Simulation summary

r²SCAN+rVV10 predicts that the NiAl6(10-10) surface (R-3) (10.5 Å slab) has a theoretical Eg of 0.0 eV.

r²SCAN+SOC predicts that Ir4Rh (R-3m) has a theoretical Eg of 0.0 eV.

HSEsol gives the Nb2Ni(100) surface (I4/mcm) (12.3 Å slab) a theoretical Eg of 0.0 eV.

r2SCAN gives the (110) surface of Pd2Al (I4/mmm) (14.5 Å film) a theoretical Eg of 0.0 eV.